DFT results

orthorhombic Ba2SmFe3O7 (Fmm2, orthorhombic) was studied in PBE+U, where its cell parameter a equals 7.841 angstrom, its unit-cell parameter b equals 8.119 angstrom and its unit-cell parameter c equals 23.73 angstrom.
Within PBE+D3(BJ), NiNbS$_4$ (P$\bar{6}$m2) (under biaxial strain of +1.2% in the (0001) plane) is found to have a cell parameter a of 3.408 angstrom, a unit-cell parameter c of 10.73 angstrom, a mass density of 4.303 g/cm³, a mean nearest-neighbor separation of 2.345 angstrom, a d$_{min}$(Ni–first shell) of 2.249 angstrom and a maximum first-shell bond length around nickel of 2.249 angstrom.
Within PBEsol, LuTaO$_4$ (P$\bar{4}$m2) (P = 3 GPa) is found to have a cell parameter a of 3.514 angstrom, a unit-cell parameter c of 5.189 angstrom, a mass density of 10.88 g/cm³, a mean nearest-neighbor separation of 2.066 angstrom, a d$_{min}$(O–first shell) of 2.011 angstrom and a maximum first-shell bond length around oxygen of 2.522 angstrom. As measured, LuTaO4 (phase not stated) at ambient pressure has a density of 9.75 g/cm³.
Within PBE+D3(BJ), 3R-MoSSe (under biaxial strain of +2% in the (0001) plane) is found to have a cell parameter a of 3.281 angstrom, a unit-cell parameter c of 18.25 angstrom, a mass density of 6.059 g/cm³, a mean nearest-neighbor separation of 2.459 angstrom, a d$_{min}$(Mo–first shell) of 2.420 angstrom and a maximum first-shell bond length around molybdenum of 2.537 angstrom.